| compound | symmetry | method | remark | result |
|---|---|---|---|---|
| Al₂NP | Pmn2₁, no. 31 | PET-OMAD-S (machine-learned potential) | without LO-TO splitting | highest zone-center phonon 621 cm⁻¹ |
| Ir₂RuW | Amm2, no. 38 | TM | doubtful: it includes the strain energy of another functional's geometry | formation energy -0.32 eV per atom |